When rhombohedral GeSi$_{11}$C$_{2}$ in R3m (under biaxial strain of +2.4% in the (0001) plane, other dimensions fixed) is calculated with DFT-PBE, the DOS within ~0.4 eV of E$_{F}$ is 0.071 states/eV per atom.
We ran PBE+D3(BJ) on Cd2SbBr in P3m1 (at 2 GPa) and found that its DOS within ~0.4 eV of E$_{F}$ is 0.222 states/eV per atom.
We ran DFT-PBEsol on monoclinic IrPt$_{7}$Ge$_{2}$Si$_{6}$ in Pm (in the IrNi$_{7}$Ge$_{2}$Si$_{6}$ lattice) and found that its DOS within ~0.4 eV of E$_{F}$ is 0.203 states/eV per atom.
We ran DFT-PBE on trigonal HfZr$_{3}$W$_{2}$N$_{6}$ in P-3m1 and found that its DOS within ~0.4 eV of E$_{F}$ is 0.405 states/eV per atom.